First-principles data

Cd₂CuGaSe₄ (#31) | PBEsol (remark: doubtful) | extinction coefficient at 589 nm 0.743
YLuN2 (P-3m1), at 16 GPa | PBEsol (remark: doubtful) | extinction coefficient at 589 nm 1.185